compound & system & functional & remark & l = 0 component of the spin population in the atom's PAW augmentation sphere [electrons] & p contribution to the atom's net spin in its projector augmented-wave (PAW) sphere [electrons] & atomic d spin population ρ_d within the PAW radius [electrons] \\
\hline
non-crystalline InGaZnO₄ & Ga atom (neighbours O at 1.81, 1.84, 1.86 and 1.91 Å; nearest metal Zn at 3.10 Å; 2.97 Å from the defect) at interstitial H (charge 0; as H on metal; nearest metals Zn at 1.6 Å, In at 2.0 Å, Zn at 2.5 Å, Zn at 2.7 Å and Ga at 3.0 Å) & r2SCAN meta-GGA & a learned potential made the glass; the structure isn't a minimum in HSE06; this form is never the stable one in HSE06 & -0.001 & -0.002 & 0.000 \\